Simulation summary

- the gas-phase reaction InCl2(NEtMe) → InCl2(NHMe) + C2H4: ωB97M-V (remark: not checked against measurements) enthalpy of activation at 298 K (one step) 280.3 kJ/mol, one-step activation free energy at 298 K and 1 bar 279 kJ/mol, one-step activation free energy at 500 K and 1 bar 278 kJ/mol, one-step activation free energy at 700 K and 1 bar 278 kJ/mol, entropy of activation at 298 K and 1 bar (one step) 5 J/(mol K)